Computed values

compound, case, method, remark, Bader charge on the attacked Ga atom [e], q_Bader(leaving O) [e]
Ga2O3 (amorphous), "reaction Ga-O + HF → Ga-F + H-O of one molecule with one Ga-O bond, before the molecule arrives at one representative 1.84 Å Ga–O bond, attacked Ga coordinated by 5 O, leaving O by 3 Ga at 99° and 129° to that bond", r²SCAN+rVV10, a learned potential made the glass, 1.94, -1.28